Computed values

compound; case; method; generalized coordinate change ΔQ, charge states +2/+1 [amu^½ Å]; maximum atomic displacement between charge states +2 and +1 [Å]
Si-I; O_i–Se_Si pair, total magnetization (μB): 0 for q = +2, 1 for q = +1; DD-r2SCAN; 0.76; 0.06